r²SCAN predicts that rhombohedral SrAl<sub>2</sub>O(BO<sub>3</sub>)<sub>2</sub>(01-18) (space group No. 167) (O-terminated, with Al beneath) has a position of filled surface states above the valence band edge of 0.56 eV and a mean in-plane tensile surface stress of 1.4 N/m.
r²SCAN gives trigonal CaSiTeO<sub>6</sub>(0001) (space group No. 149) (terminated by a half-occupied layer of Ca, with 3 O beneath) a position of filled surface states above the valence band edge of 0.28 eV and a mean in-plane tensile surface stress of -1.5 N/m.